Computed values

1. Ba$_{2}$MgSbAs in Cmc2$_{1}$, CB electrons: r²SCAN with spin–orbit coupling maximum PF/τ at 300 K with a Seebeck coefficient of at least 100 μV/K in magnitude 3.4 ×10¹⁰ W/(m K² s), maximum PF/τ at 600 K with a Seebeck coefficient of at least 100 μV/K in magnitude 11 ×10¹⁰ W/(m K² s)
2. Ca2CdP2 in Cmc21, holes: HSE06 with spin–orbit coupling maximum PF/τ at 300 K 7.1 ×10¹⁰ W/(m K² s), maximum PF/τ at 600 K 23 ×10¹⁰ W/(m K² s), maximum PF/τ at 900 K 41 ×10¹⁰ W/(m K² s)
3. Hf$_{2}$TiPt$_{4}$Sb$_{4}$ in I-42m, CB electrons: r²SCAN with spin–orbit coupling (remark: The undoped crystal's own electrons and holes change the coefficient by 10 μV/K or more up to 10¹⁸ per cm³ at 900 K, and the second set's often at heavier doping and lower temperature too. Those values hang on the gap, and on giving electrons and holes the same relaxation time. HSE06 gives these bands a gap of 1.19 eV) maximum PF/τ at 300 K with a Seebeck coefficient of at least 100 μV/K in magnitude 2.9 ×10¹⁰ W/(m K² s)
4. La$_{2}$Zn$_{6}$Ge$_{3}$ in P-62m, free holes: HSE06 with spin–orbit coupling maximum PF/τ at 300 K 10 ×10¹⁰ W/(m K² s), maximum PF/τ at 600 K 26 ×10¹⁰ W/(m K² s), maximum PF/τ at 900 K 32 ×10¹⁰ W/(m K² s)
5. KCdSb in P4/nmm, free holes: HSE06 with spin–orbit coupling maximum PF/τ at 300 K 6.1 ×10¹⁰ W/(m K² s), maximum PF/τ at 600 K 16 ×10¹⁰ W/(m K² s), maximum PF/τ at 900 K 31 ×10¹⁰ W/(m K² s)
6. Zn$_{2}$SnS$_{4}$ in I-42m, CB electrons: r²SCAN with spin–orbit coupling maximum PF/τ at 300 K 4.1 ×10¹⁰ W/(m K² s), maximum PF/τ at 600 K 13 ×10¹⁰ W/(m K² s), maximum PF/τ at 900 K 21 ×10¹⁰ W/(m K² s)
7. Ag$_{2}$HgGeTe$_{2}$S$_{2}$ in C2, CB electrons: r²SCAN with spin–orbit coupling (remark: The undoped crystal's own electrons and holes change the coefficient by 10 μV/K or more up to 10¹⁸ per cm³ at 600 K and up to 10¹⁹ at 900 K, and the second set's often at heavier doping and lower temperature too. Those values hang on the gap, and on giving electrons and holes the same relaxation time. r2SCAN usually makes a gap too narrow. HSE06 gives these bands a gap of 0.75 eV) maximum PF/τ at 300 K with a Seebeck coefficient of at least 100 μV/K in magnitude 1.2 ×10¹⁰ W/(m K² s), maximum PF/τ at 600 K with a Seebeck coefficient of at least 100 μV/K in magnitude 8.6 ×10¹⁰ W/(m K² s)
8. InTaO$_{3}$ in C2/m, CB electrons: r²SCAN with spin–orbit coupling maximum PF/τ at 300 K 6.3 ×10¹⁰ W/(m K² s), maximum PF/τ at 600 K 17 ×10¹⁰ W/(m K² s), maximum PF/τ at 900 K 25 ×10¹⁰ W/(m K² s)